Simulation summary

| Compound | Space group | Method | Remark | ΔE_mix vs. Pm Ga₃AlN₄ and Pm Ga₃AlAs₄ [meV per atom] |
|---|---|---|---|---|
| AlAs₃Ga₃N | Pm | DFT-PBE | doubtful: it includes the strain energy of another functional's geometry | 186.1 |